{"compound": "CdHg4Se2Te3", "space_group": "I-4m2", "method": "PET-MAD-S 1.6 (machine-learned potential)", "formation enthalpy [eV per atom]": -0.3}
{"compound": "B₅N₄P", "space_group": "I-4", "method": "PET-OMat-S (machine-learned potential)", "formation enthalpy [eV per atom]": -0.8}